First-principles data

Ag3InGa3 in P63/mmc, (0001) surface, 4.7 Å film
functional: SG4
remark: doubtful
electronic DOS in a window of about ±0.2 eV centered on the Fermi energy: 0.369 states/eV per atom

trigonal LaAu2AgAl2 in P-3m1
functional: PBEsol
electronic DOS in a window of about ±0.2 eV centered on the Fermi energy: 0.510 states/eV per atom
polycrystalline shear modulus in the Voigt-Reuss-Hill approximation: 42.04 GPa
modulus of elasticity (Hill average): 110.6 GPa
elastic tensor component C11: 179.4 GPa
elastic tensor component C12: 85.51 GPa
elastic tensor component C13: 67.29 GPa

tetragonal ScHf4Rh5 in P4/mmm, (110) face, film thickness 9.2 Å
functional: PBEsol
electronic DOS in a window of about ±0.2 eV centered on the Fermi energy: 0.598 states/eV per atom

ScNi2Ga in Fm-3m, (110) surface, 8.4 Å film
functional: r2SCAN+rVV10
electronic DOS in a window of about ±0.2 eV centered on the Fermi energy: 0.637 states/eV per atom

rhombohedral Ti4Mo3 in R-3m
functional: WC
electronic DOS in a window of about ±0.2 eV centered on the Fermi energy: 1.666 states/eV per atom

orthorhombic MgTi4N5 in Immm, (001) face, film thickness 22.4 Å
functional: HISS
electronic DOS in a window of about ±0.2 eV centered on the Fermi energy: 0.231 states/eV per atom

monoclinic MoReS3Se in P2/m, atomically thin sheet, 2-layer stack
functional: r2SCAN+D3(BJ)
electronic DOS in a window of about ±0.2 eV centered on the Fermi energy: 0.495 states/eV per atom

tetragonal Hf2CuGa2 in P4/mbm, (100) face, film thickness 12.7 Å
functional: HSE06
electronic DOS in a window of about ±0.2 eV centered on the Fermi energy: 0.286 states/eV per atom

trigonal BaYZn2Ge2 in P-3m1
functional: r2SCAN+SOC
electronic DOS in a window of about ±0.2 eV centered on the Fermi energy: 0.554 states/eV per atom

tetragonal SrMnGe in P4/nmm, (100) face, film thickness 7.9 Å
functional: PBEsol
electronic DOS in a window of about ±0.2 eV centered on the Fermi energy: 0.558 states/eV per atom
spin polarization near the Fermi level: 16.59 %
largest atomic spin magnetic moment: 2.256 μ_B

Zr4CoPd in P4/mcc, (101) surface, 4.1 Å film
functional: SG4
electronic DOS in a window of about ±0.2 eV centered on the Fermi energy: 1.266 states/eV per atom

PdHg in P213, (001) surface, 13.0 Å film
functional: HSE12
electronic DOS in a window of about ±0.2 eV centered on the Fermi energy: 0.200 states/eV per atom